When O6SiSnZn2 (space group R3) (+1.2% biaxial strain in the (11-20) plane) is calculated with CHGNet 0.3.0+D3(BJ) (machine-learned potential), the volume is 10 Å³/atom.

We ran rVV10 on HfS6SnZr (space group R3) (at 1 GPa) and found that its lowest optical phonon at the zone centre (negative if imaginary) is 41.59 cm⁻¹.